Calculated properties

crystal  system  method  remark  ΔE_tot w.r.t. the polar polymorph [meV per 5-atom cell]
α-In2Se3-structured AlInSe2Te monolayer ordered Se-Al-Te-In-Se from its bottom face  vs. polar structure (tetrahedral metal below), AbCaB phase with octahedral metals and centred middle anion, lattice fixed to that of the polar structure  r2SCAN+rVV10  not checked against measurements  72.37